First-principles data

At the HISS level, Se$_\text{S}$ in cobalt sulfarsenide (space group #31) (1 in 8) shows a near-Fermi-level density of states (DOS, window half-width ≈ 0.4 eV) of 0.002 states/eV per atom.
According to HSE06, SrMg2Rh (space group R3m) has a near-Fermi-level density of states (DOS, window half-width ≈ 0.4 eV) of 0.392 states/eV per atom.
According to r²SCAN, Ca$_4$PdAg (space group #123) has a near-Fermi-level density of states (DOS, window half-width ≈ 0.4 eV) of 0.536 states/eV per atom.
According to r2SCAN-L, Y$_\text{La}$ in MgLa$_2$ (space group #139) (1 in 18) has a near-Fermi-level density of states (DOS, window half-width ≈ 0.4 eV) of 1.265 states/eV per atom.